First-principles data

Within CCSD(T)//ωB97X-D3(BJ), the gas-phase dissociative ionization e⁻ + BMe2I → BMe2 + I⁺ + 2 e⁻ (remark: not checked against measurements) is found to have a thermochemical threshold energy at 0 K of 13.91 eV. Within r²SCAN-D4//ωB97X-D3(BJ), dissociative electron attachment to gas-phase CHF=CH forming C<sub>2</sub>HF⁻ + H (parent molecule: 2-fluorovinyl radical) (remark: not checked against measurements) is found to have a thermochemical threshold energy at 0 K of 2.32 eV. the gas-phase dissociative electron attachment e⁻ + GaMeF2 → GaMeF⁻ + F was studied in ωB97M-V//ωB97X-D3(BJ) (remark: not checked against measurements), where its thermochemical threshold energy at 0 K equals 3.80 eV. the dissociative attachment process e + PbBr<sub>3</sub> → Br + PbBr<sub>2</sub>⁻ in the gas phase was studied in r²SCAN-D4//ωB97X-D3(BJ) (remark: not checked against measurements), where its thermochemical threshold energy at 0 K equals -0.82 eV. the gas-phase dissociative ionization e⁻ + SiF3(OtBu) → SiF3 + OtBu⁺ (rearranged) + 2 e⁻ was studied in r²SCAN-D4//ωB97X-D3(BJ) (remark: not checked against measurements), where its thermochemical threshold energy at 0 K equals 11.12 eV. the reaction Ti(SiH<sub>3</sub>)Cl<sub>3</sub>(g) + e⁻ → TiCl<sub>3</sub>(g) + SiH<sub>3</sub>⁺(g) + 2e⁻ was studied in r²SCAN-D4//ωB97X-D3(BJ) (remark: not checked against measurements), where its thermochemical threshold energy at 0 K equals 10.06 eV. Within r²SCAN-D4//ωB97X-D3(BJ), the dissociative attachment process e + SiH<sub>2</sub>Br<sub>2</sub> → Br + SiH<sub>2</sub>Br⁻ in the gas phase (remark: not checked against measurements) is found to have a thermochemical threshold energy at 0 K of 2.02 eV. H⁻ production by DEA to gas-phase WH<sub>2</sub>Cl with WHCl as the neutral fragment was studied in PBE0-D3(BJ)//ωB97X-D3(BJ) (remark: not checked against measurements), where its thermochemical threshold energy at 0 K equals 2.28 eV. the gas-phase dissociative electron attachment e⁻ + GeMe2Cl2 → GeMeCl2⁻ + CH3 was studied in PBE0-D3(BJ)//ωB97X-D3(BJ) (remark: not checked against measurements), where its thermochemical threshold energy at 0 K equals 0.51 eV. the gas-phase dissociative ionization e⁻ + ZnEt(NCO) → Zn(NCO) + C2H5⁺ + 2 e⁻ was studied in PBE0-D3(BJ)//ωB97X-D3(BJ) (remark: not checked against measurements), where its thermochemical threshold energy at 0 K equals 11.11 eV. the gas-phase reaction e + AlCl(AsH3) → Al(AsH3) + Cl⁺ + 2e was studied in ωB97M-V//ωB97X-D3(BJ) (remark: not checked against measurements), where its thermochemical threshold energy at 0 K equals 18.20 eV. the gas-phase dissociative ionization e⁻ + Si(NMe2)(OMe)3 → Si(NMe2)(OMe)2⁺ + OCH3 + 2 e⁻ was studied in r²SCAN-D4//ωB97X-D3(BJ) (remark: not checked against measurements), where its thermochemical threshold energy at 0 K equals 10.65 eV.